DFT results

At the harmonic transition-state theory on r2SCAN+rVV10//rev-vdW-DF2 level, CH3* dissociation to CH2* and H* on the Ir(211) surface at a precoverage of 8.2 CH3 nm⁻² (supercell area of 1.09 nm²) (remark: the same calculation in rev-vdW-DF2 missed its lab check on clean surfaces' barriers; the barrier may be too high, as the path starts above the reactants' lowest state) shows a log10(k1/s⁻¹), forward step, T = 200 °C of 9.0, a log10(k1/s⁻¹), forward step, T = 300 °C of 9.7 and a log10(k1/s⁻¹), forward step, T = 400 °C of 10.2.

According to harmonic transition-state theory on rev-vdW-DF2, the reaction Rh(acac)(cod)* + O* → Rh(acac)* + cyclo[CH(O)CH2CH2CHCHCH2CH2CH]* on Rh(211) (acac: acetylacetonate, cod: 1,5-cyclooctadiene) (remark: this method missed its lab check on barriers; the barrier may be far too high, as the path may not begin at the reactant's lowest pose; only an estimate, as no saddle converged) has a common logarithm of the rate constant of the forward reaction in s⁻¹ per site, at 200 °C and unit coverages of -8.2, a common logarithm of the rate constant of the forward reaction in s⁻¹ per site, at 300 °C and unit coverages of -4.4, a common logarithm of the rate constant of the forward reaction in s⁻¹ per site, at 400 °C and unit coverages of -1.8 and a log10 of the reverse rate coefficient in s⁻¹ per surface site at 300 °C, for unit coverages of the reacting species of -2.6.

According to harmonic transition-state theory on rev-vdW-DF2, the reaction (CH3)3CNH2* → CH3C(CH2)(CH3)NH2* + H* on Ru(0001) precovered with 1.3 dmpd per nm² (1.59 nm² cell, dmpd: 2,4-dimethylpentadienyl) (remark: this method missed its lab check on clean surfaces' barriers; may be too fast, as any rise to the separated fragments isn't counted) has a log10(k1/s⁻¹), forward step, T = 200 °C of 6.7, a log10(k1/s⁻¹), forward step, T = 300 °C of 7.7 and a log10(k1/s⁻¹), forward step, T = 400 °C of 8.4.

At the harmonic transition-state theory on rev-vdW-DF2 level, the reaction AlH3(N(CH3)3)* → AlH3* + N(CH3)3* on Mo(110) precovered with 2.3 acac per nm² (1.75 nm² cell, acac: acetylacetonate) (remark: this method missed its lab check on clean surfaces' barriers; it may split as it lands; the layer has a lower arrangement that the search missed; only an estimate, as no saddle converged; may be too fast, as any rise to the separated fragments isn't counted) shows a log10(k1/s⁻¹), forward step, T = 200 °C of 0.7, a log10(k1/s⁻¹), forward step, T = 300 °C of 3.1 and a log10(k1/s⁻¹), forward step, T = 400 °C of 4.8.